Crystal	Space group	Theory	Result
Hf2Ti3Ga4	P21/c	r2SCAN	Hf 5d electron count per atom (filled states) 3.0; DOS-weighted average of E − E_F over occupied Hf 5d states -1.83 eV; Ti 3d electron count per atom (filled states) 2.8; DOS-weighted average of E − E_F over occupied Ti 3d states -1.32 eV; Ga 4s electron count per atom (filled states) 1.1; DOS-weighted average of E − E_F over occupied Ga 4s states -6.70 eV
La3Ga4Al4	Immm	r2SCAN	Ga 4p electron count per atom (filled states) 2.3; DOS-weighted average of E − E_F over occupied Ga 4p states -2.70 eV; Al 3p electron count per atom (filled states) 2.0; DOS-weighted average of E − E_F over occupied Al 3p states -3.07 eV
C9H15NO8	P21	r2SCAN+rVV10	C 2p electron count per atom (filled states) 2.4; carbon 2p band centre (filled states only, valence band top at zero) -6.12 eV; H 1s electron count per atom (filled states) 0.5; hydrogen 1s band centre (filled states only, valence band top at zero) -6.29 eV; O 2p electron count per atom (filled states) 4.7; oxygen 2p band centre (filled states only, valence band top at zero) -4.46 eV
SrIrGaSn	R3m	r2SCAN	Sn 5s electron count per atom (filled states) 1.5; DOS-weighted average of E − E_F over occupied Sn 5s states -7.43 eV; Sn 5p electron count per atom (filled states) 2.8; DOS-weighted average of E − E_F over occupied Sn 5p states -2.91 eV
HfCu6Al6	Immm	r2SCAN	Hf 5d electron count per atom (filled states) 3.4; DOS-weighted average of E − E_F over occupied Hf 5d states -2.37 eV; Cu 3d electron count per atom (filled states) 9.7; DOS-weighted average of E − E_F over occupied Cu 3d states -3.91 eV; Al 3p electron count per atom (filled states) 2.5; DOS-weighted average of E − E_F over occupied Al 3p states -4.04 eV
HfTiZn2In	Amm2	r2SCAN	Hf 5d electron count per atom (filled states) 3.5; DOS-weighted average of E − E_F over occupied Hf 5d states -1.92 eV; Ti 3d electron count per atom (filled states) 3.1; DOS-weighted average of E − E_F over occupied Ti 3d states -1.15 eV; Zn 3d electron count per atom (filled states) 9.9; DOS-weighted average of E − E_F over occupied Zn 3d states -7.35 eV
SbClF10	Pbcm	r2SCAN+rVV10	F 2p electron count per atom (filled states) 5.4; fluorine 2p band centre (filled states only, valence band top at zero) -2.19 eV
C18H18OSi	P21	r2SCAN+rVV10	H 1s electron count per atom (filled states) 0.7; hydrogen 1s band centre (filled states only, valence band top at zero) -5.16 eV; Si 3p electron count per atom (filled states) 1.9; silicon 3p band centre (filled states only, valence band top at zero) -3.01 eV; C 2p electron count per atom (filled states) 2.9; carbon 2p band centre (filled states only, valence band top at zero) -4.48 eV
Mg4ZnIn7	P-3m1	r2SCAN	Zn 3d electron count per atom (filled states) 10; DOS-weighted average of E − E_F over occupied Zn 3d states -7.72 eV; In 5s electron count per atom (filled states) 1.4; DOS-weighted average of E − E_F over occupied In 5s states -5.12 eV; In 5p electron count per atom (filled states) 2.4; DOS-weighted average of E − E_F over occupied In 5p states -3.26 eV
Gd2Cu2In	P4/mbm	r2SCAN	In 5s electron count per atom (filled states) 1.2; DOS-weighted average of E − E_F over occupied In 5s states -5.68 eV; In 5p electron count per atom (filled states) 2.5; DOS-weighted average of E − E_F over occupied In 5p states -1.99 eV
CuZnGaSe3	Cm	r2SCAN	Ga 4p electron count per atom (filled states) 1.7; Se 4p electron count per atom (filled states) 4.8; selenium 4p band centre (filled states only, valence band top at zero) -3.86 eV
SmSbTe	P4/nmm	r2SCAN+rVV10	Sm 5d electron count per atom (filled states) 2.1; Sb 5s electron count per atom (filled states) 1.7; DOS-weighted average of E − E_F over occupied Sb 5s states -9.16 eV; Sb 5p electron count per atom (filled states) 3.4; DOS-weighted average of E − E_F over occupied Sb 5p states -2.78 eV; Te 5s electron count per atom (filled states) 1.7
ordered Hf0.5Zr0.5RhSb	Pm	r2SCAN	Sb 5s electron count per atom (filled states) 1.5; antimony 5s band centre (filled states only, valence band top at zero) -10.07 eV; Sb 5p electron count per atom (filled states) 3.6; antimony 5p band centre (filled states only, valence band top at zero) -3.40 eV
Au9InBi2	P-1	r2SCAN	Au 5d electron count per atom (filled states) 9.7; DOS-weighted average of E − E_F over occupied Au 5d states -4.39 eV; In 5s electron count per atom (filled states) 1.4; DOS-weighted average of E − E_F over occupied In 5s states -5.74 eV; In 5p electron count per atom (filled states) 2.2; DOS-weighted average of E − E_F over occupied In 5p states -4.03 eV
Ba2Mg6AgGa	R-3m	r2SCAN	Ga 4p electron count per atom (filled states) 4.0; DOS-weighted average of E − E_F over occupied Ga 4p states -1.94 eV
C12H13NO2	P21	r2SCAN+rVV10	C 2p electron count per atom (filled states) 2.8; carbon 2p band centre (filled states only, valence band top at zero) -4.44 eV; H 1s electron count per atom (filled states) 0.7; hydrogen 1s band centre (filled states only, valence band top at zero) -5.10 eV; O 2p electron count per atom (filled states) 4.6; oxygen 2p band centre (filled states only, valence band top at zero) -3.41 eV